Ti4Fe2Ir4Pd2ZnGa3 in Fmm2 by DFT (PBEsol) => DOS within ~0.4 eV of EF 0.395 states/eV per atom, near-EF spin polarization 2.75 %, largest atomic spin magnetic moment 0.627 Bohr magnetons, mixing energy relative to Ti2FeIr2PdZn2 and Ti2FeIr2PdGa2 in the P-4m2 structure -1.887 meV atom⁻¹
V12Pt3As in Pmmm, neutral Pt-on-V antisite (site 2 of 5), 32-atom cell, from the pure elements by HSE06 hybrid DFT (remark: doubtful: it includes the strain energy of another functional's geometry) => formation enthalpy -0.18 eV
Y3NpSb4 in Pm-3m by PET-OMat-S (machine-learned potential) => bulk elastic modulus 56 GPa
Ti6WIr5(010) surface in Cmmm, 12.9 Å thick film by r2SCAN+D3(BJ)-ATM+SOC => electron work function 4.54 eV